Computed values

We ran r2SCAN+rVV10 on free-standing TiO2 in the rutile structure (P42/mnm, (110) slab, thickness = 3 cation layers) (bare) (remark: not checked against measurements) and found that its mean bond length in cation layer 1 (counted from the surface, mean of both faces) is 1.921 Å and its mean bond length in cation layer 2 (counted from the surface, mean of both faces) is 1.942 Å.

We ran r2SCAN+rVV10 on the 180° domain wall on (10-10) in wurtzite AlN (the zigzag inversion boundary IDB*, at -1% biaxial strain across the polar axis) (remark: not checked against measurements) and found that its wall energy is 269.1 mJ/m², its barrier for the whole wall to move one step is 595.9 mJ/m², its field that removes the barrier for the whole wall to move at 0 K is 30 MV/cm and its change in polarization across the wall is 279.4 μC/cm².

When Au substituting for Ga in cubic GaP (net spin 3 μB at charge +1 and 2 μB at charge 0) is calculated with DFT-r2SCAN (remark: the spin is unsure; one charge would lose its carrier to a band), the mass-weighted displacement ΔQ between the charge states (+1/0) is 2.41 amu^½ Å and the largest displacement of an atom between the charge states (+1/0) is 0.12 Å.

When the gas-phase dissociation InH2(OMe) → InH(OMe) + H is calculated with B2GP-PLYP-D3(BJ)//ωB97X-D3(BJ) (remark: not checked against measurements), the bond dissociation energy at 0 K is 2.85 eV.

We ran B3LYP-D4/C-PCM on NH3-assisted water attack on B(OH)2–OSi(OH)3 with B–O bond rupture in the aqueous phase (molecular model of borosilicate glass) (3 further explicit waters, etchant at 1 mol/L, associative path) (remark: this method missed its lab check) and found that its Gibbs energy rise at 25 °C (between the two points that set ωB97M-V's barrier) is 32.6 kJ/mol.

When an additional N atom in a-TaN (mean over cells) is calculated with DFT-r2SCAN (remark: not checked against measurements; exchange with the host's own atoms wasn't searched, and may be easier; a learned potential made the glass), the zero-point correction to the activation energy of permeation (from N2 gas) is 0.00 eV.

We ran LAK on r2SCAN geometries on a Zn atom (bonded to 4 O; 2.66 Å from the defect) at interstitial H (charge -1; as a hydroxyl; nearest metals Zn at 2.4 Å, Zn at 2.4 Å, Zn at 2.6 Å, Zn at 2.7 Å and In at 2.7 Å) in amorphous 1:3:6 indium-gallium-zinc oxide (remark: such values missed their lab check; a learned potential made the glass; it may ionize in a larger cell; metals trap two of the electrons, and in HSE06 such forms are almost never as stable as charge +1) and found that its quadrupole coupling C_Q of ⁶⁷Zn is 19.4 MHz.

We ran DFT-r2SCAN on an O atom (bonded to 2 In, 1 Ga and 1 Zn; 3.68 Å from the defect) at interstitial H (charge -1; as H on metal; nearest metals Zn at 1.7 Å, Ga at 1.8 Å, Zn at 2.7 Å, Ga at 2.9 Å and Zn at 3.0 Å) in amorphous InGaZnO4 (remark: not checked against measurements; a learned potential made the glass; usually not the lowest form at this charge; without the cell's charged background, about 0.2 eV higher per unit of positive charge; with the core hole its sign may differ) and found that its initial-state O 1s binding-energy shift (relative to its element's mean in the defect-free film) is 0.12 eV and its initial-state O 1s binding-energy shift (relative to the same atom without the defect) is -0.14 eV.

When bis(2,4-dimethylpentadienyl)ruthenium adsorbed on a full inhibitor layer of acetylacetone (enol) (bound by Hacac + NH2* → C5H7O2* + NH3; 3.4 per nm²), less one molecule per cell, on amorphous Si3N4 with 4.3 NH2 and 4.3 NH per nm² (1.16 nm² cell) is calculated with ωB97M-V//r2SCAN+rVV10 (remark: not checked against measurements; one patch of a glass that a learned potential made; the slab has a lower form), the molecular adsorption energy (negative if bound) is -0.97 eV.

We ran optB88-vdW//rev-vdW-DF2 on the reaction of adsorbed H2 with adsorbed O to give adsorbed OH and adsorbed H on Mo(110) pre-covered with 8.0 O atoms per nm² (1.12 nm² cell) (remark: not checked against measurements) and found that its reaction energy (each species adsorbed separately) is -0.13 eV.

We ran scalar-relativistic r2SCAN on a pair of neutral Cs and Lu atoms in vacuum (lowest electronic state found, the interaction energy over the bare nuclei's repulsion) (remark: not checked against measurements) and found that its screening function (2.6 Å apart) is 3.6e-05, its screening function (2.8 Å apart) is 7.5e-06, its screening function (3 Å apart) is -9.88e-06 and its screening function (3.25 Å apart) is -2.13e-05.

We ran PBEsol (partly with r2SCAN force constants) + T-matrix and Boltzmann transport on Ca substituting for Si in 3C-SiC (F-43m) (charge +1, 3 unpaired electrons, no free-carrier scattering, 1e20 defects/cm³) (remark: the same calculation in r2SCAN missed its lab check on dopants that give free carriers; the defect's scattering is probably a little low; leaves out scattering by the defect's spin or reorientation; from a small supercell, whose images affect the defect strongly) and found that its mean phonon-defect scattering rate from the force-constant change alone (2 THz) is 1.6 ns⁻¹, its mean phonon-defect scattering rate from the force-constant change alone (3 THz) is 18 ns⁻¹, its mean phonon-defect scattering rate from the force-constant change alone (4 THz) is 470 ns⁻¹, its mean phonon-defect scattering rate from the force-constant change alone (6 THz) is 91 ns⁻¹, its mean phonon-defect scattering rate from the force-constant change alone (8 THz) is 110 ns⁻¹ and its mean phonon-defect scattering rate from the force-constant change alone (12 THz) is 100 ns⁻¹.

We ran r2SCAN on HSE06 geometries on the Zr–vacancy complex (Zr_Si–V_O) in alpha-quartz SiO2 (charge +1, spin 1/2, about C1 symmetry, nucleus: O with 1 Si at 1.63 Å and 1 Zr at 1.89 Å, 4.57 Å from the atom with the most spin) (remark: this charge is never the stable one) and found that its quadrupole coupling eQVzz/h of ¹⁷O is -2.51 MHz and its net spin on the atom (in its Voronoi cell) is 0.013 electrons.

We ran self-consistent HSE06 on r2SCAN+rVV10 geometries on a wurtzite ZnO(0001) thin-film capacitor with its top and bottom Au(111) electrodes shorted together (8 cation planes thick, fcc Au strained to fit the film, abrupt single-domain model) (remark: the same calculation in HSE06 missed its lab check; an electrode reconstructed; carriers spilled into the film in r2SCAN+rVV10, so barriers and fields reflect a pinned band edge, not the interface; a hybrid is unreliable in the metal) and found that its electron barrier (interface that the polarization points away from) is 1.35 eV, its electron barrier (interface that the polarization points toward) is 0.64 eV, its hole barrier (interface that the polarization points away from) is 1.21 eV and its hole barrier (interface that the polarization points toward) is 1.92 eV.

We ran DFT-r2SCAN on Be substituting for Ir at an intrinsic stacking fault (ISF) on (111) in Ir (Fm-3m) (remark: this method missed its lab check) and found that its change in the fault energy per 1% of sites (estimated for a dilute random solution) is -23.0 mJ/m².

We ran HSE06 on r2SCAN geometries on an H atom (of a hydroxyl; nearest O at 0.998 and 1.64 Å; its O has Zn at 2.09 Å (which has 4 O), In at 2.19 Å (6 O), In at 2.20 Å (6 O)) at interstitial H (charge +1; as a hydroxyl; nearest metals In at 2.6 Å, Zn at 2.7 Å, In at 2.7 Å, In at 2.7 Å and In at 2.8 Å) in amorphous 2:1:2 indium-gallium-zinc oxide (remark: such values missed their lab check, which had only other elements; a learned potential made the glass) and found that its quadrupole coupling C_Q of ²H is 0.193 MHz and its field-gradient asymmetry η is 0.07.

We ran PBE0-D3(BJ)/SMD//B3LYP-D4 on the aqueous cleavage of the B-O bond of [B(OH)F2-OSiH3]⁻ (a cluster model of borosilicate glass) by water (3 further explicit waters, in pure water, dissociative path) (remark: this method missed its lab check; no saddle was found, so a constrained structure stands in for it) and found that its Gibbs energy of the first transition state relative to the separated reactants (B-O breaks, 25 °C) is 97.8 kJ/mol.

When Ag diffusing by the vacancy mechanism in ZrN (Fm-3m) (on N's site, paired with a vacancy of N, rich limits set by the pure elements or spontaneous vacancies, ignoring other compounds) is calculated with optB86b-vdW on r2SCAN geometries (remark: the same calculation in r2SCAN missed its lab check; diffusion in real samples may be far faster), the activation energy of diffusion with equilibrium vacancies (Zr-rich) is 3.25 eV and the activation energy of diffusion with equilibrium vacancies (N-rich) is 6.07 eV.

We ran DFT-r2SCAN on LaHg3 (P63/mmc) (r2SCAN structure) and found that its product ρλ of resistivity and mean free path (constant mean free path, along a) is 15.3 ×10⁻¹⁶ Ω m², its product ρλ of resistivity and mean free path (constant mean free path, along c) is 15.5 ×10⁻¹⁶ Ω m² and its product ρλ of resistivity and mean free path (constant mean free path, from the conductivity's mean over directions) is 15.4 ×10⁻¹⁶ Ω m².

We ran detailed balance with unit sticking on r2SCAN+rVV10//rev-vdW-DF2 on CH3NH2 on Hf/N-terminated HfN(100) (remark: the same calculation in rev-vdW-DF2 missed its lab check on binding energies; the program warned about an electronic state) and found that its log10 of the desorption rate constant in s⁻¹ (200 °C) is 3.0, its log10 of the desorption rate constant in s⁻¹ (300 °C) is 5.3 and its log10 of the desorption rate constant in s⁻¹ (400 °C) is 6.8.

We ran rev-vdW-DF2 on surface-bound CH3CH2CH2CH on silicon-terminated Mo3Si(110) and found that its net Bader charge on the adsorbate is -0.91 e, its work function change on adsorption (one adsorbate per 1.35 nm²) is -0.10 eV and its highest harmonic wavenumber of the adsorbate is 3004 cm-1.

When the first transition state in the aqueous cleavage of the Ge-S bond of Ge(OH)3-SGeH3 (a cluster model of sulfur-passivated germanium) by F⁻ (3 further explicit waters, etchant at 1 mol/L, associative path; at this point: Ge-F forms) is calculated with B3LYP-D4/C-PCM, the Ge-S distance (bond to the leaving group) is 2.222 Å, the magnitude of the imaginary frequency is 105 cm-1, the Ge-F distance (forming bond) is 2.475 Å and the angle between the forming bond and the bond to the leaving group is 80 degrees.

We ran transition-state theory on rev-vdW-DF2//r2SCAN+rVV10 on the ligand transfer F* + Al(CH3)3 → CH3* + AlF(CH3)2, which hands CH3 to a top Al atom (originally bonded to 5 F) on α-AlF3, (11-20) surface (1.39 nm² cell) (remark: r2SCAN+rVV10 missed its lab check on barriers; a higher saddle may lie on the way; the products lie above the transition state) and found that its log10 of the rate constant of crossing the barrier in s⁻¹ (from the adsorbed state, 150 °C) is 10.7, its log10 of the rate constant of crossing the barrier in s⁻¹ (from the adsorbed state, 250 °C) is 11.2 and its log10 of the rate constant of crossing the barrier in s⁻¹ (from the adsorbed state, 350 °C) is 11.5.

When the reaction Si-O + H2O → Si-OH + H-O of one molecule with one Si-O bond in bridged organosilica glass (SiCOH) with 25% CH2 and 75% O bridges (simulated as Si32C16O48H32) (at one 1.64 Å bond picked as typical, with the attacked Si bonded to 2 O and 2 C, and the leaving O to 2 Si at an angle of 131° to the bond, in the product) is calculated with r2SCAN+rVV10 (remark: the glass is a bond-switching model), the Bader charge of the attacked Si is 3.02 e, the Bader charge of the leaving O is -1.45 e, the Bader charge of the molecule's O is -1.47 e and the Bader charge of the transferred H is 0.64 e.

We ran r2SCAN with half a core hole on an O atom (neighbours Ga at 1.87 Å (which has 4 O), Ga at 1.89 Å (5 O), In at 2.02 Å (5 O)) in amorphous In-Ga oxide (In:Ga = 1:1) (defect-free, quenched sample 3, 1 eV broadening, energy scale calibrated to ZnO's measured peak) (remark: such values missed their lab check; a learned potential made the glass) and found that its onset of the O K-edge absorption (where the cross-section reaches 0.25 Mb) is 532.14 eV, its centroid of the O K-edge absorption (over 528 to 548 eV) is 539.21 eV, its peak energy of the O K-edge absorption (1st of 3 peaks) is 537.0 eV, its peak energy of the O K-edge absorption (2nd of 3 peaks) is 539.7 eV and its peak energy of the O K-edge absorption (3rd of 3 peaks) is 544.0 eV.

We ran ωB97M(2) with measured sublimation enthalpies and rev-vdW-DF2's formation energy of the solid on the reaction 3 IrCp(CO)2(g) + 10 SiH3Cl(g) → Ir3Si5(s) + 3 CpH(g) + 5 SiCl2(g) + 6 CO(g) + 27/2 H2(g) (remark: the same calculation in ωB97M-V missed its lab check) and found that its reaction enthalpy at 298 K is 6.23 eV.

When the gas-phase dissociation NbEtF4⁺ → NbEtF3 + F⁺ is calculated with ωB97M-V//ωB97X-D3(BJ) (remark: not checked against measurements), the dissociation energy at 0 K is 13.41 eV.

We ran DFT-r2SCAN on wurtzite AlN co-doped with Ca (16.7% of cation sites) and Zr (16.7% of cation sites) ((0001) film at +3% biaxial strain, one quasi-random Al32Ca8Zr8N48 cell) (remark: not checked against measurements) and found that its lattice constant a is 3.409 Å and its lattice constant c is 4.995 Å.

We ran rev-vdW-DF2 on Br adlayer on the W(110) surface (1.14 nm² cell) and found that its work function (5.3 per nm²) is 4.27 eV, its mean Bader charge per adsorbate (5.3 per nm²) is -0.49 e, its work function (7.0 per nm²) is 4.43 eV, its mean Bader charge per adsorbate (7.0 per nm²) is -0.47 e, its work function (7.9 per nm²) is 4.58 eV and its mean Bader charge per adsorbate (7.9 per nm²) is -0.46 e.

We ran ωB97X-D3(BJ) on the transition state of the gas-phase reaction CoCp2 + SiH(NH2)3 → CoHCp + Si(NH2)3(cyclo[CHCHCHCHCH]) (quartet path; second reactant: a molecular model of a hydride on nitride; surface modeled: silicon nitride) (remark: another of the model's groups binds in the highest saddle, which may lie too low) and found that its Si-C distance (forming bond) is 2.08 Å and its Si-C Mayer bond order (forming bond) is 0.73.

We ran DFT-PBEsol on randomly distributed substitutional O on N sites in TaN (P-6m2) (11.8 per 100 lattice sites, or 24% of the N sites) and found that its density is 15.2 g/cm³ and its volume change from the perfect crystal with as many sites (uncertain by 0.5 points or more) is 0.8 %.

When the gas-phase dissociative electron attachment e⁻ + PbH3 → PbH2⁻ + H is calculated with ωB97M-V//ωB97X-D3(BJ) (remark: not checked against measurements), the thermochemical threshold energy at 0 K is 0.38 eV.